{"formula": "BiSe2 (bismuth diselenide)", "sg": "No. 1", "xc": "r2SCAN+rVV10", "Bader volume averaged over Bi sites [Å^3]": 25.4, "Bader volume averaged over Se sites [Å^3]": 32.9}
{"formula": "intermetallic TiTaNi14", "sg": "No. 123", "xc": "DFT-r2SCAN", "Bader volume averaged over Ti sites [Å^3]": 8.8, "Bader volume averaged over Ta sites [Å^3]": 12.2, "Bader volume averaged over Ni sites [Å^3]": 11.3}
{"formula": "SrIrGe2Si", "sg": "No. 107", "xc": "DFT-r2SCAN", "Bader volume averaged over Sr sites [Å^3]": 17.5, "Bader volume averaged over Ir sites [Å^3]": 25.2, "Bader volume averaged over Ge sites [Å^3]": 18.6, "Bader volume averaged over Si sites [Å^3]": 18.1}
{"formula": "KCuO2 (potassium cuprate(III))", "sg": "No. 63", "xc": "DFT-r2SCAN", "Bader volume averaged over K sites [Å^3]": 20.3, "Bader volume averaged over Cu sites [Å^3]": 13.5, "Bader volume averaged over O sites [Å^3]": 16.7}
{"formula": "ruthenium zinc antimonide (Ru9Zn7Sb8)", "sg": "No. 225", "xc": "DFT-r2SCAN", "Bader volume averaged over Ru sites [Å^3]": 17.4, "Bader volume averaged over Zn sites [Å^3]": 12.6, "Bader volume averaged over Sb sites [Å^3]": 22.1}
{"formula": "Ni3Rh2Pt3", "sg": "Immm", "xc": "DFT-r2SCAN", "Bader volume averaged over Ni sites [Å^3]": 10.1, "Bader volume averaged over Rh sites [Å^3]": 13.8, "Bader volume averaged over Pt sites [Å^3]": 16.4}
{"formula": "V2O3 (vanadium trioxide)", "sg": "No. 1", "xc": "r2SCAN+U", "Bader volume averaged over V sites [Å^3]": 8.0, "Bader volume averaged over O sites [Å^3]": 10.8}
{"formula": "Rh2CoSb", "sg": "I4/mmm", "xc": "DFT-r2SCAN", "Bader volume averaged over Rh sites [Å^3]": 15.8, "Bader volume averaged over Co sites [Å^3]": 10.8, "Bader volume averaged over Sb sites [Å^3]": 15.9}
{"formula": "magnesium vanadium oxide (MgV2O5)", "sg": "No. 63", "xc": "r2SCAN+U", "Bader volume averaged over Mg sites [Å^3]": 4.9, "Bader volume averaged over V sites [Å^3]": 8.0, "Bader volume averaged over O sites [Å^3]": 15.9}
{"formula": "HfZrAg3", "sg": "P4/nmm", "xc": "DFT-r2SCAN", "Bader volume averaged over Hf sites [Å^3]": 18.3, "Bader volume averaged over Zr sites [Å^3]": 15.4, "Bader volume averaged over Ag sites [Å^3]": 20.4}
{"formula": "hafnium copper antimonide (Hf6CuSb2)", "sg": "No. 189", "xc": "DFT-r2SCAN", "Bader volume averaged over Hf sites [Å^3]": 17.9, "Bader volume averaged over Cu sites [Å^3]": 20.0, "Bader volume averaged over Sb sites [Å^3]": 29.5}
{"formula": "calcium magnesium phosphide (Ca2MgP2)", "sg": "No. 36", "xc": "DFT-r2SCAN", "Bader volume averaged over Ca sites [Å^3]": 14.7, "Bader volume averaged over Mg sites [Å^3]": 6.4, "Bader volume averaged over P sites [Å^3]": 41.0}
{"formula": "Mo5Cr", "sg": "Cmmm", "xc": "DFT-r2SCAN", "Bader volume averaged over Mo sites [Å^3]": 15.7, "Bader volume averaged over Cr sites [Å^3]": 11.9}
{"formula": "Y3GeTe2", "sg": "No. 12", "xc": "r2SCAN+rVV10", "Bader volume averaged over Y sites [Å^3]": 16.8, "Bader volume averaged over Ge sites [Å^3]": 36.1, "Bader volume averaged over Te sites [Å^3]": 40.5}
{"formula": "copper palladium selenide (Cu3Pd3Se8)", "sg": "No. 166", "xc": "DFT-r2SCAN", "Bader volume averaged over Cu sites [Å^3]": 14.0, "Bader volume averaged over Pd sites [Å^3]": 15.6, "Bader volume averaged over Se sites [Å^3]": 24.1}
{"formula": "Ca3Ag2Sn", "sg": "P4/mmm", "xc": "DFT-r2SCAN", "Bader volume averaged over Ca sites [Å^3]": 15.1, "Bader volume averaged over Ag sites [Å^3]": 34.8, "Bader volume averaged over Sn sites [Å^3]": 41.1}
{"formula": "francium scandium oxide (Fr3ScO3)", "sg": "No. 12", "xc": "r2SCAN+rVV10", "Bader volume averaged over Fr sites [Å^3]": 37.5, "Bader volume averaged over Sc sites [Å^3]": 10.2, "Bader volume averaged over O sites [Å^3]": 19.6}
{"formula": "La4O4BrCl3", "sg": "No. 99", "xc": "DFT-r2SCAN", "Bader volume averaged over La sites [Å^3]": 19.2, "Bader volume averaged over O sites [Å^3]": 12.9, "Bader volume averaged over Br sites [Å^3]": 31.7, "Bader volume averaged over Cl sites [Å^3]": 27.3}
{"formula": "LuAlB4", "sg": "Cmmm", "xc": "DFT-r2SCAN", "Bader volume averaged over Lu sites [Å^3]": 12.3, "Bader volume averaged over Al sites [Å^3]": 4.5, "Bader volume averaged over B sites [Å^3]": 10.4}
{"formula": "RuTe8Cl2", "sg": "No. 15", "xc": "r2SCAN+rVV10", "Bader volume averaged over Ru sites [Å^3]": 17.8, "Bader volume averaged over Te sites [Å^3]": 31.1, "Bader volume averaged over Cl sites [Å^3]": 29.1}
{"formula": "Gd2Cu2O2TeSe", "sg": "No. 99", "xc": "DFT-r2SCAN", "Bader volume averaged over Gd sites [Å^3]": 15.7, "Bader volume averaged over Cu sites [Å^3]": 13.8, "Bader volume averaged over O sites [Å^3]": 12.7, "Bader volume averaged over Te sites [Å^3]": 32.5, "Bader volume averaged over Se sites [Å^3]": 25.7}
{"formula": "yttrium carbide (Y3C5)", "sg": "No. 123", "xc": "DFT-r2SCAN", "Bader volume averaged over Y sites [Å^3]": 14.9, "Bader volume averaged over C sites [Å^3]": 15.0}
{"formula": "palladium tin oxide (Pd2SnO6)", "sg": "No. 12", "xc": "r2SCAN+rVV10", "Bader volume averaged over Pd sites [Å^3]": 11.3, "Bader volume averaged over Sn sites [Å^3]": 10.4, "Bader volume averaged over O sites [Å^3]": 12.2}
{"formula": "intermetallic Au4Sn5Bi", "sg": "No. 71", "xc": "DFT-r2SCAN", "Bader volume averaged over Au sites [Å^3]": 26.6, "Bader volume averaged over Sn sites [Å^3]": 24.2, "Bader volume averaged over Bi sites [Å^3]": 33.5}
{"formula": "CaRh6Ge4", "sg": "P-6m2", "xc": "DFT-r2SCAN", "Bader volume averaged over Ca sites [Å^3]": 12.8, "Bader volume averaged over Rh sites [Å^3]": 17.0, "Bader volume averaged over Ge sites [Å^3]": 13.7}
{"formula": "intermetallic Hf3MnIr2", "sg": "No. 123", "xc": "DFT-r2SCAN", "Bader volume averaged over Hf sites [Å^3]": 12.9, "Bader volume averaged over Mn sites [Å^3]": 16.9, "Bader volume averaged over Ir sites [Å^3]": 22.5}
{"formula": "Pb2CdPuO6", "sg": "C2/m", "xc": "r2SCAN+U", "Bader volume averaged over Pb sites [Å^3]": 22.2, "Bader volume averaged over Cd sites [Å^3]": 14.8, "Bader volume averaged over Pu sites [Å^3]": 13.9, "Bader volume averaged over O sites [Å^3]": 13.8}
{"formula": "intermetallic Pd5Bi6", "sg": "No. 71", "xc": "DFT-r2SCAN", "Bader volume averaged over Pd sites [Å^3]": 19.6, "Bader volume averaged over Bi sites [Å^3]": 25.6}
{"formula": "MgGa6Al2", "sg": "C2/c", "xc": "DFT-r2SCAN", "Bader volume averaged over Mg sites [Å^3]": 7.5, "Bader volume averaged over Ga sites [Å^3]": 21.8, "Bader volume averaged over Al sites [Å^3]": 12.7}
{"formula": "potassium lithium manganese sulfide (KLiMnS2)", "sg": "No. 119", "xc": "DFT-r2SCAN", "Bader volume averaged over K sites [Å^3]": 22.0, "Bader volume averaged over Li sites [Å^3]": 3.2, "Bader volume averaged over Mn sites [Å^3]": 13.8, "Bader volume averaged over S sites [Å^3]": 33.7}
{"formula": "yttrium rhodium platinum germanide (YRhPt2Ge2)", "sg": "No. 164", "xc": "DFT-r2SCAN", "Bader volume averaged over Y sites [Å^3]": 14.8, "Bader volume averaged over Rh sites [Å^3]": 15.6, "Bader volume averaged over Pt sites [Å^3]": 22.4, "Bader volume averaged over Ge sites [Å^3]": 14.4}
{"formula": "Tb6CoTe2", "sg": "Pmc21", "xc": "r2SCAN+rVV10", "Bader volume averaged over Tb sites [Å^3]": 22.6, "Bader volume averaged over Co sites [Å^3]": 27.2, "Bader volume averaged over Te sites [Å^3]": 36.6}